α-cristobalite SiO2(101) with 4.9 single silanols per nm², Si atom (in C10H28GeO2SbSi2; bonded to 3 C and Sb; one of 2 alike) of the adsorbed product of the step O-Ge(OEt)3* + Sb(SiMe3)3 → O-Ge(OEt)2(Sb(SiMe3)2)* + SiMe3(OEt) (earlier: Ge(OEt)4 binds at O-H and loses OEt as EtOH), coverage 0.61 per nm² | HSE06 ΔSCF on r²SCAN+rVV10 geometries (remark: not checked against measurements; the product may have lower forms; less sure, as electrons probably drifted into a level that the hole pulls down) | core-level Si 2p3/2 binding-energy shift (relative to Si bonded to 3 C and Sb in gaseous Sb(SiMe3)3) 0.50 eV
Cu(cyclo[CH2CH2CHCHCH2CHCHCH])(hfac) adsorbed on Al/Cu-terminated θ-CuAl2(101), hfac: hexafluoroacetylacetonate | rev-vdW-DF2 (remark: a bond is so stretched that an adsorbate may be little more than its pieces) | intramolecular Cu–C bond length of the adsorbed species 2.28 Å | length of the longest O-C bond within the adsorbed species 1.44 Å | length of the longest C-F bond within the adsorbed species 1.37 Å
β-Si3N4(0001) with 6.0 Cl and 6.0 NH per nm², etch step (*N)SiCl3 + Cl2(g) → *NCl + SiCl4(g) (Cl2 breaking the last Si-N back bond; once the site has reacted with 2 HCl), 1.50 nm² cell | HSE06-D3(BJ)//r²SCAN+rVV10 (remark: includes the strain of a crowded layer; one edge is a state of the slab's back) | calculated band gap of the thin slab before the reaction step, including surface states 5.01 eV | slab HOMO energy vs. vacuum before the reaction step -7.13 eV | pre-reaction lowest unoccupied energy level of the slab with respect to vacuum -2.12 eV | calculated thin-slab bandgap (transition state, surface states included) 3.13 eV | calculated electronic gap of the thin product slab (surface states included, no gas-phase products present) 4.86 eV | highest occupied energy level of the slab relative to vacuum after the reaction step and removal of any gaseous product -6.96 eV
carbon (C) [No. 227], substitutional I atom | r²SCAN (remark: this charge state isn't settled) | nearest-neighbour distance d_NN of I (neighbour: C), charge 0 1.94 Å | distance of the I atom from the lattice site, charge 0 0.34 Å | nearest-neighbour distance d_NN of I (neighbour: C), charge -2 2.00 Å | distance of the I atom from the lattice site, charge -2 0.56 Å
anatase TiO₂(001) with a terminal hydroxyl coverage of 4.7 OH/nm², reaction O-H* + O-Ti(OtBu)3* → (O)2Ti(OtBu)2* + tBuOH (later ligand exchange; following O-H* + Ti(OtBu)4 → O-Ti(OtBu)3* + tBuOH; the grafted Ti is bonded to one O and one OH of the surface), in-plane supercell area 1.28 nm² | r²SCAN+rVV10 (remark: this method missed its lab check on barriers) | forward activation energy 0.19 eV | reverse reaction barrier relative to the adsorbed product state 0.03 eV
amorphous InGaZnO4 with 6.9 OH per nm², band of the umbrella of CH3 bonded to Sn (2 modes per cell) at the reacting site after the step O-SnMe3* + H2O → O-SnMe2(OH)* + CH4 (earlier: SnMe4 binds at O-H and loses Me as CH4), 1.2 nm² cell | rev-vdW-DF2 (remark: not checked against measurements; one small patch, and a learned potential made the glass; the product may have lower forms) | out-of-plane IR intensity per cell 0.7 km/mol
a-InZnO (In:Zn = 5:1), Zn atom (bonded to 4 O; 2.74 Å from the defect) at an O vacancy holding two H (charge +2; as one H on metal and a hydroxyl; the missing O was bonded to 2 In and 1 Zn; nearest metals Zn at 1.9 Å, In at 2.3 Å, In at 2.5 Å, Zn at 2.7 Å and In at 3.4 Å) | r²SCAN (remark: not checked against measurements; a learned potential made the glass; without the cell's charged background, about 0.2 eV higher per unit of positive charge; with the core hole its sign may differ) | Zn 1s binding energy shift in the initial-state approximation, relative to the Zn mean in the pristine film -0.18 eV | ΔE_B(Zn 1s, initial state) with respect to the same site in the defect-free cell -0.07 eV
N₂O adsorbed on hydroxylated monoclinic HfO₂(001) with 7.6 × 10¹⁴ bridging OH per cm², adsorbed as the whole molecule, 0.95 per square nanometre | RPBE-D3//r²SCAN+rVV10 (remark: not checked against measurements) | adsorption energy (negative if bound) -0.15 eV
β-Ga₂O₃ (space group C2/m) doped with 6.3×10²⁰ cm⁻³ Ce substituting for 1.67% of the Ga, uncharged dopants in a regular array, each next to 6 oxygen atoms, r2SCAN lattice as before doping, SOC ignored | r²SCAN (remark: not checked against measurements; dopant states pin the Fermi level, so the carrier count is an estimate) | mean energy of the second-lowest majority-spin Ce f level in the conduction band (above the valence band edge) 4.85 eV | bottom of the second-lowest majority-spin Ce f level in the conduction band (above the valence band edge) 4.57 eV | top of the second-lowest majority-spin Ce f level in the conduction band (above the valence band edge) 5.06 eV | filling of the second-lowest majority-spin Ce f level in the conduction band 0.0 % | share on Ce of the second-lowest majority-spin Ce f level in the conduction band 89 %
α-Ga₂O₃ (R-3c) doped with Sn on 6.25% of the Ga sites (2.6×10²¹ cm⁻³), periodic dopants in the neutral charge state, lattice vectors of the r2SCAN-relaxed undoped host, spin-orbit effects omitted | TASK on r²SCAN geometries (remark: not checked against measurements) | impurity potential seen by electrons 1.91 eV from E_C at a crystal momentum transfer of 0.86 Å⁻¹ (rms matrix element × V_cell) 120 eV Å³
free-standing (101) slab of tetragonal (P42/nmc) Hf₀.₅Zr₀.₅O₂ with 6 cation layers, indexed on a 3.6 × 3.6 × 5.2 Å cell, Hf and Zr in alternate planes, bare, doped with 1 La for Hf and 1 F for O per 45 Å² cell, dopants in the outermost cation layer | PBEsol on r²SCAN+rVV10 geometries (remark: the same calculation in r2SCAN+rVV10 missed its lab check; the doped film is only metastable; the doped film is only metastable with the dopants in the middle) | seg. energy w.r.t. mid-film (negative means favorable) -2.003 eV per La
a-GaZnO (Ga:Zn = 1:2), O atom (bonded to 4 Zn; 2.74 Å from the defect) at interstitial H (charge -1; as a hydroxyl; nearest metals Zn at 2.4 Å, Zn at 2.4 Å, Zn at 2.4 Å, Zn at 2.7 Å and Ga at 2.9 Å) | r²SCAN (remark: not checked against measurements; a learned potential made the glass; it may ionize in a larger cell; metals trap two of the electrons, and in HSE06 such forms are almost never as stable as charge +1; includes a lasting rearrangement of the glass; without the cell's charged background, about 0.2 eV higher per unit of positive charge; with the core hole its sign may differ) | O 1s binding energy shift in the initial-state approximation, relative to the O mean in the pristine film -0.76 eV | ΔE_B(O 1s, initial state) with respect to the same site in the defect-free cell 0.04 eV
4H-SiC [P63mc], O on C's site next to Sc on Si's site, on the hexagonal site of C and the quasi-cubic site of Si, net spin 0 μB at charge +1 and 1 μB at charge 0 | DD-r²SCAN (remark: such values missed their lab check) | vertical excitation energy from the defect level to the CBM, initial charge state 0 2.09 eV | vertical luminescence energy for valence-band hole capture, initial defect charge 0 1.41 eV
*CH₂OH → *CHOH + *H over Ir(100) | rev-vdW-DF2 (remark: this method missed its lab check; the saddle is mainly another motion than the bond's breaking) | E_TS − E_IS, with the adsorbed reactant as initial state 0.34 eV
HfF₄(100) slab with one more HfF₄ unit, reaction Hf* + 4 F* + Si(CH3)3(OCH3)(g) → HfF3(OCH3)(g) + SiF(CH3)3(g) at the added Hf atom (originally bonded to 6 F), 1.52 nm² slab cell | rev-vdW-DF2//r²SCAN+rVV10 (remark: r2SCAN+rVV10 missed its lab check on which materials etch) | overall reaction energy per removed atom 1.22 eV
gas-phase dissociative ionization e⁻ + CoCp(CO)(NCMe) → CoCp(NCMe) + CO⁺ + 2 e⁻, NCMe: acetonitrile | r²SCAN-D4//ωB97X-D3(BJ) (remark: not checked against measurements; the double hybrid and the other functionals disagree; a ground state's spin is unsure) | thermochemical threshold E_th(0 K) 15.35 eV
amorphous multicomponent oxide with In, Ga and Zn cations in a mole ratio of 10:1:1, In atom (neighbours O at 2.06, 2.16, 2.19 and 2.25 Å; H at 1.76 Å; nearest metal Zn at 3.12 Å; 1.76 Å from the defect) at interstitial H (charge -1; as H on metal; nearest metals In at 1.8 Å, In at 2.8 Å, Zn at 2.9 Å, Ga at 3.2 Å and In at 3.2 Å) | r²SCAN ΔSCF (remark: not checked against measurements; a learned potential made the glass; usually not the lowest form at this charge; includes a lasting rearrangement of the glass; without the cell's charged background, about 0.2 eV higher per unit of positive charge) | In 3d core-level shift (CLS) from the mean In binding energy in the pristine film 0.05 eV
wurtzite GaN(0001) capacitor with short-circuited V(110) electrodes, 8 cation monolayers thick, bcc vanadium strained to fit the film, single domain | r²SCAN+rVV10 (remark: not checked against measurements; an interface reacted) | out-of-plane strain at the film center relative to bulk with the same in-plane lattice parameters 0.1 %
Sn at the symmetric Σ3 (111)[11̄0] tilt GB in body-centered cubic W, taking the place of tungsten atoms, 1.44 solute atoms per square nanometre | PBEsol + Landauer transport (remark: the same calculation in r2SCAN missed its lab check on pure metals' clean boundaries; the functionals differ widely on the added resistance; may not be converged) | change in specific resistance relative to the clean grain boundary -0.030 fΩ m² | specific resistance 1.38 fΩ m² | 1 − T̄ (T̄ = mean electron transmission probability) 56.2 % | specific Landauer conductance (per unit area) 0.4072 ×10¹⁵ S/m²
transformation of H₂O₂ plus Si(OH)₂(NHSiH₃)(CH₂SiH₃) into SiH₃(NH₂) plus Si(OH)₂(OOH)(CH₂SiH₃) under aqueous conditions, pure water as a continuum only, non-dissociated solutes at 1 mol/L | DLPNO-CCSD(T)/CBS//B3LYP-D4 plus ωB97M-V/SMD solvation (remark: checked against only a few measurements) | reaction free energy at 25 °C -15.8 kJ mol⁻¹
six-coordinated surface site of ScF₃(100), reaction Sc* + 3 F* + 2 HCOOH(g) → Sc vacancy + ScF(HCOO)2(g) + 2 HF(g) at a top Sc atom (originally bonded to 6 F), 1.62 nm² slab cell | r²SCAN+rVV10 (remark: this method missed its lab check on which materials etch; includes a rearrangement of the surface; the vacancy's form may be peculiar to r2SCAN+rVV10) | overall reaction energy per removed atom 4.10 eV
diamond-cubic Ge [Fd-3m], S on Ge's site next to interstitial O, at the measured lattice, charge +2, Cs symmetry | r²SCAN | mean O–Ge distance over 2 neighbors of the defect O atom in a 64-site cell with one k-point 1.769 Å | mean S–Ge distance over 2 neighbors of the defect S atom in a 64-site cell with one k-point 2.417 Å | net spin magnetic moment 0 μB
Ga vacancy near the interface of SiO₂ on the polar faces of Al₀.₂₅Ga₀.₇₅N, 3.9-Å depth in Al₀.₂₅Ga₀.₇₅N relative to interface 2, (0001̄) (N-polar) Al₀.₂₅Ga₀.₇₅N face adjoining SiO₂, bonded to 4 N atoms | HISS (remark: one site in one model; not converged with the cell's size; an unsure charge correction; the same calculation in HSE06 missed its lab check) | defect effective U parameter centered on charge state -1 0.20 eV | defect effective U parameter centered on charge state -2 0.67 eV
RhF₆(ads) → RhF₅(ads) + F(ads) on Rh(111) at an Al precoverage of 11.9 nm⁻², slab cell with a surface area of 1.01 nm² | rev-vdW-DF2 (remark: this method missed its lab check on clean surfaces' barriers; it may split as it lands; the search may have missed a lower arrangement of the layer; further bonds break past the saddle) | E_TS − E_IS, with the adsorbed reactant as initial state 0.03 eV
pristine monoclinic ZrO₂(1̄11), C atom (bonded to 2 H, C and Zn) of intact adsorbed ZnEt2, surface coverage 0.75 nm⁻² | PBEsol ΔSCF on r²SCAN+rVV10 geometries (remark: not checked against measurements) | core-level C 1s binding-energy shift relative to C bonded to 2 H, C and Zn in gaseous ZnEt2 -0.78 eV
CH₃CH₂I on ruthenium(0001) with a chd precoverage of 1.9 per nm², 1.59 nm² cell, chd: 1,3-cyclohexadiene | rev-vdW-DF2 (remark: this method missed its lab check on clean surfaces; the clean surface's cell may differ in width) | adsorption energy penalty vs. the clean surface (positive = weaker binding) 0.18 eV
the reaction HCOOH* → HCOO* + H* on Mo(321) precovered with 5.4 I per nm², 1.11 nm² cell | harmonic transition-state theory on r²SCAN+rVV10//rev-vdW-DF2 (remark: the same calculation in rev-vdW-DF2 missed its lab check on clean surfaces' barriers; the layer rearranges into a higher form than its reference, and a lower one may exist) | log10 k_f(200 °C) in s⁻¹ 10.4 | log10 k_f(300 °C) in s⁻¹ 10.9 | log10 k_f(400 °C) in s⁻¹ 11.3 | log10 of the reverse rate constant in s⁻¹ at 300 °C, per site at unit coverages -0.6
Al₂O₃ on arsenic-terminated (001) GaAs, As atom (bonded to 1 Al at 2.41 Å, 2 Ga at 2.51 to 2.52 Å and 1 As at 2.51 Å; 2.5 Å from the defect's centre; 1.1 Å into the GaAs from the interface) at an As dangling bond (backed by two Ga) (charge +1; 0.8 Å into the GaAs from the interface) in a stack | r²SCAN ΔSCF on HSE06 geometries (remark: atoms' shifts narrowly missed their lab check; one small model of the interface) | As 3d core-level shift (CLS) from the mean binding energy inside the GaAs in the absence of the defect 0.70 eV
SiClCH₂CHCH₂ adsorbate on a Ni/Si-terminated NiSi(010) slab (bulk axes b < a < c) | rev-vdW-DF2 | net QTAIM charge on the adsorbate -1.10 e | adsorption-induced work function change at a coverage of one adsorbate per 1.16 nm² -0.08 eV | highest harmonic vibrational frequency of the adsorbate 2977 cm^-1
a-InZnO (In:Zn = 1:5), non-defective | r²SCAN (remark: such values missed their lab check, which had only other elements; a learned potential made the glass) | mean absolute ¹¹⁵In quadrupolar coupling constant C_Q averaged over 6 quenched samples 182 MHz | average absolute indium-115 quadrupole coupling constant C_Q (smallest of 6 quenched samples) 143 MHz | mean absolute C_Q(¹¹⁵In), max. of 6 quenched samples 209 MHz | 1σ quench-to-quench scatter of the mean absolute C_Q of ¹¹⁵In (6 quenched samples) 23 MHz
solution-phase reaction [TaO(OH)₄(H₂O)]⁻ + C₄H₆O₅ ⇌ [Ta(C₄H₃O₅)(OH)₃]⁻ + 3 H₂O in water, ligand, in any protonation state: L-malate | r²SCAN-D4/SMD//B3LYP-D4 with no outer waters (remark: not checked against measurements, and ωB97M-V/SMD's mean absolute error on binding constants is 9.3 log units) | log K_eq at 25 °C 18.1
gas-phase protolysis Ir(CH2CHCHCH2)Cp + N2H4 → Ir(CH2CHCHCH2)(NH2NH) + CpH | ωB97X-D3(BJ) | reaction entropy ΔS_r (298 K, 1 bar) 19.5 J/(mol K) | zero-point energy correction to the reaction enthalpy -4.2 kJ mol⁻¹